DFT results

r2SCAN gives an O atom (bonded to 2 In and 1 Ga; 3.15 Å from the defect) at interstitial H (charge -1; as H on metal; nearest metals In at 1.9 Å, In at 2.3 Å, Ga at 3.2 Å, In at 3.2 Å and In at 3.3 Å) in amorphous InGaZnO4 of low density (5.53 g/cm³) (remark: not checked against measurements; a learned potential made the glass; usually not the lowest form at this charge; without the cell's charged background, about 0.2 eV higher per unit of positive charge; with the core hole its sign may differ) an O 1s binding energy shift without final-state effects, relative to the O average in the defect-free film of -0.50 eV and an O 1s binding energy shift without final-state effects, relative to the same atom in the absence of the defect of -0.18 eV. r2SCAN gives an O atom (bonded to 2 In and 2 Zn; 2.92 Å from the defect) at an O vacancy holding two H (charge +2; as one H on metal and a hydroxyl; the missing O was bonded to 1 In and 3 Zn; nearest metals Zn at 1.8 Å, In at 2.0 Å, Zn at 2.4 Å, Zn at 2.4 Å and In at 3.6 Å) in amorphous In-Ga-Zn oxide (In:Ga:Zn = 5:1:6) (remark: not checked against measurements; a learned potential made the glass; includes a lasting rearrangement of the glass; without the cell's charged background, about 0.2 eV higher per unit of positive charge; with the core hole its sign may differ) an O 1s binding energy shift without final-state effects, relative to the O average in the defect-free film of -0.06 eV and an O 1s binding energy shift without final-state effects, relative to the same atom in the absence of the defect of 0.10 eV.